## Ba2Ta5O9 (P4/mmm)
linear response in PBEsol results
electron-phonon coupling constant λ: 0.18